We ran r2SCAN+rVV10 on the reaction N-H* + SiHCl3 → N-SiCl3* + H2 on a-Si$_{3}$N$_{4}$ surface bearing 4.3 NH$_{2}$ groups and 4.3 NH groups per nm² (1.16 nm² cell) (remark: its edge-sharing tetrahedra may be unusually reactive; one patch of a glass that a learned potential made; other bonds change too; the slab has a lower form) and found that its length of the new Si-N bond in the product is 1.68 Å and its length of the new H-N bond in the product is 1.01 Å. We ran r2SCAN+rVV10 on the reaction OH* + BuNH2 → C4H10N* + H2O (BuNH2 = butylamine) on methylated a-SiO$_{2}$ (SiOCH model) with 2.8 Si-CH$_{3}$ and 1.4 OH per nm² (1.45 nm² cell) (remark: one patch of a glass that a learned potential made; the slab may have a lower form) and found that its length of the new Si-N bond in the product is 1.69 Å.